First-principles data

BeZnTe2 [No. 31]; r2SCAN+rVV10 and r2SCAN; elastic stiffness C44 42.1 GPa; elastic stiffness C55 41.5 GPa; elastic stiffness C66 22.0 GPa
In3BiSr2O8 [No. 160]; r²SCAN; elastic stiffness C11 159 GPa; elastic stiffness C12 87.3 GPa; elastic stiffness C13 65.5 GPa; elastic stiffness C33 138 GPa; elastic stiffness C44 17.9 GPa; elastic stiffness C14 2.6 GPa
VCsP2S7 [No. 5]; r2SCAN and HSE06; elastic stiffness C44 2.5 GPa; elastic stiffness C55 7.4 GPa; elastic stiffness C66 18.9 GPa; elastic stiffness C15 0.5 GPa; elastic stiffness C25 -3.0 GPa; elastic stiffness C35 0.5 GPa
Fe4YLa3O12 [No. 6]; r2SCAN+U and HSE06; elastic stiffness C46 -3.0 GPa
BeZnSe2 [No. 8]; r²SCAN; elastic stiffness C44 37.9 GPa; elastic stiffness C55 45.7 GPa; elastic stiffness C66 34.1 GPa; elastic stiffness C15 13.3 GPa; elastic stiffness C25 -5.2 GPa; elastic stiffness C35 -3.7 GPa
MoO3 (molybdenum trioxide) [No. 7]; r2SCAN+rVV10 and r2SCAN; elastic stiffness C11 76.3 GPa; elastic stiffness C12 10.6 GPa; elastic stiffness C13 52.1 GPa; elastic stiffness C22 74.4 GPa; elastic stiffness C23 0.3 GPa; elastic stiffness C33 109 GPa
HgMgS2 [No. 33]; r²SCAN; elastic stiffness C44 15.1 GPa; elastic stiffness C55 14.7 GPa; elastic stiffness C66 16.7 GPa
RbAu(IO3)4 [C2]; r²SCAN; elastic stiffness C11 48.7 GPa; elastic stiffness C12 10.8 GPa; elastic stiffness C13 8.9 GPa; elastic stiffness C22 26.0 GPa; elastic stiffness C23 15.5 GPa; elastic stiffness C33 51.1 GPa